According to GGA-PBE, NbTa$_2$N$_3$ (Cm) ((001)-plane biaxial strain: -2.4%) has a lattice constant a of 7.541 Å, a lattice constant b of 2.884 Å, a lattice parameter c of 5.956 Å, a density ρ of 13.00 g/cm3, a ⟨d$_{NN}$⟩ of 2.183 Å and a shortest Ta–neighbor distance in the first coordination shell of 2.179 Å.

At the GGA-PBEsol level, V$_2$AgSb$_3$ (P$\bar{4}$m2) shows a mean density of states in a window of roughly ±0.2 eV centred on E$_F$ of 0.568 states/eV per atom, a spin polarization near E$_F$ of -5.26 %, a Voigt–Reuss–Hill shear modulus of 59.20 GPa, a Young's modulus E in the Hill approximation of 150.5 GPa, an elastic constant C$_{11}$ of 170.9 GPa and an elastic constant C$_{12}$ of 100.8 GPa.

According to GGA-PBEsol, Sn4GeS3Te2 (R3m) (+1% biaxial strain in the (0001) plane, other dimensions held) (remark: doubtful: the gap is so narrow that the bands may be crossed or inverted) has a calculated band gap of 0.11 eV.

At the GGA-PBE level, NbW$_2$RuO$_8$ (Cmmm) (at 9 GPa) (remark: doubtful) shows a mean density of states in a window of roughly ±0.4 eV centred on E$_F$ of 0.323 states/eV per atom.